Simulation summary

- BaPt2Al2 in I4/mmm, (100) surface, 8.5 Å film: r2SCAN+D3(BJ)+SOC workfunction 3.35 eV
- Bi₂Pd₅Sr in Immm, No. 71, (0 0 1) surface, 11.5 Å thick film: optB86b-vdW workfunction 4.42 eV
- SrScHfPt2 in I-4m2, (100) surface, 6.8 Å film: r2SCAN+SOC workfunction 3.50 eV
- Ga₂Mg, (0001) slab, approx. thickness 10 Å, Sn instead of the outermost Ga: DFT (PBEsol) (remark: doubtful) workfunction 4.52 eV
- Ir2Si in Fm-3m, (311) surface, 11.8 Å film: DFT (PBEsol) workfunction 4.97 eV
- Al₃Ag₃Co₂ in Cm, No. 8, (0 1 0) surface, 4.3 Å thick film: DFT (PBEsol) workfunction 4.22 eV
- germanium ditelluride (GeTe₂) in I4̄2d, No. 122, (1 1 0) surface, 12.3 Å thick film: HSEsol+SOC (remark: doubtful) workfunction 4.93 eV
- Hf2TiTe6 in R-3, sheet, 2 layers: HISS workfunction 4.86 eV